TiRu₂Ge (No. 225)
functional: r2SCAN+rVV10
net moment: 0.00 μB/atom

CoBaO₂ (No. 152), (112̄1)-oriented surface
functional: r2SCAN+rVV10
remark: may be polar
surface energy: 0.83 J/m2

ZrSbSe (No. 12), neutral Zr monovacancy, Zr-rich
functional: r2SCAN+rVV10
defect formation energy: 3.25 eV

SmTe3 (Cmcm)
functional: r2SCAN+D4
energy of formation: -1.14 eV/atom

AgHf (No. 129), (001)-oriented surface
functional: DFT-r2SCAN
adsorption energy of O by r2SCAN: -1.03 eV
adsorption energy of OH by r2SCAN: -0.96 eV
adsorption energy of O less that of OH by r2SCAN: -0.07 eV

Rb2CaF4 (I4/mmm)
functional: DFT-HSE06
theoretical least direct gap: 8.08 eV

Mo₂Nb₆Hf (No. 12)
functional: DFT-r2SCAN
elongation of the equilibrium shape: 1
flatness of the equilibrium shape: 1
share of the equilibrium shape on its main form of face: 22 %
mean surface energy of the equilibrium shape: 2.39 J/m²
formation energy of a 5 nm particle: 0.281 eV per atom
sphericity of the equilibrium shape: 0.95

Hf₅O₂ (No. 15), (112)-oriented surface
functional: DFT-r2SCAN
surface energy: 1.92 J/m2

CuGeSiP₃ (No. 8)
functional: r2SCAN+rVV10
energy of formation: -0.20 eV/atom

HfBa₂O₄ (No. 139), neutral Hf monovacancy
functional: DFT-r2SCAN
change of the net moment by a vacancy: 0.00 μB

Ni₅Co₅Fe₂ (No. 123)
functional: DFT-r2SCAN
net moment: 1.56 μB/atom

MgGa2SnN4 (Pc)
functional: r2SCAN+rVV10
density: 5.62 g/cm³
energy above competing phases: 14 meV/atom
cohesive energy: 4.42 eV/atom